Calculated properties

r²SCAN+rVV10 gives R-3m CdCl2(0001) on R-3m RbYS2(11-20) a work of separation of 0.215 J/m², a shortest distance across of 3.14 Å and an interface dipole of 0.0364 eV.
r²SCAN+rVV10 gives Fm-3m Pt(111) on P63/mmc Cr2AlC(0001) a work of separation of 6.13 J/m², a shortest distance across of 2.56 Å and a contact potential of 1.29 eV.
r²SCAN+rVV10 with HSE06 band edges predicts that P21/c ZrO2(110) on I41/amd HfSiO4(110) has a valence offset (film less substrate) of 0.917 eV and a conduction offset (film less substrate) of -1.17 eV.
r²SCAN+rVV10 with HSE06 band edges predicts that a film of cubic Li2S(111) on trigonal Li2CeP2(0001) has a valence offset (film less substrate) of -1.51 eV and a conduction offset (film less substrate) of 1.38 eV.